{"compound": "vanadium(II) fluoride", "space_group": "#60", "method": "HSE06 hybrid DFT", "calculated direct band gap [eV]": 3.87, "density ρ [g cm⁻³]": 3.99, "energy relative to competing phases [meV atom⁻¹]": 13, "measured": "VF2 (P42/mnm): density 3.96 g/cm³ (293 K)"}
{"compound": "GaAlSi2As2", "space_group": "#186", "system": "(10-10) surface plane", "method": "r²SCAN+rVV10", "surface energy σ [J/m^2]": 1.2}
{"compound": "ScTi2N3", "space_group": "#71", "method": "r2SCAN meta-GGA", "ρ(300 K) for 8 nm × 8 nm wire (r2SCAN, SOC-corrected where applicable) [μΩ-cm]": 25.3, "τ_Drude (300 K, r2SCAN, SOC-corrected where applicable) [fs]": 6.9, "Ziman resistivity ρ_e-ph at T = 77 K (r²SCAN plus SOC correction, if any) [μΩ-cm]": 1.28, "Drude plasma frequency from r2SCAN, SOC-corrected where applicable [eV]": 6.08, "temperature coefficient of resistivity (TCR) due to electron-phonon scattering at 300 K [% per K]": 0.454, "resistivity anisotropy ρ_max/ρ_min (r2SCAN, with any spin-orbit correction)": 1.30}
{"compound": "Dy2Pt2In", "space_group": "#127", "method": "r2SCAN meta-GGA", "ΔE_f [eV per atom]": -1.2}
{"compound": "Sn2Sb", "space_group": "#164", "method": "r²SCAN+rVV10", "density ρ [g cm⁻³]": 6.96, "energy relative to competing phases [meV atom⁻¹]": 48, "energy of cohesion [eV per atom]": 3.20, "electronic density of states at the Fermi level N(E_F) [per eV per atom]": 0.51}
{"compound": "CuAg2Zn3", "space_group": "#189", "method": "r2SCAN meta-GGA", "volume [Å^3/atom]": 15}
{"compound": "MoO", "space_group": "P42/mmc", "method": "r²SCAN+U", "calculated direct band gap [eV]": 0.67}
{"compound": "SrZnOTe", "space_group": "#160", "method": "r2SCAN meta-GGA", "total magnetic moment per atom [Bohr magnetons per atom]": 0.0}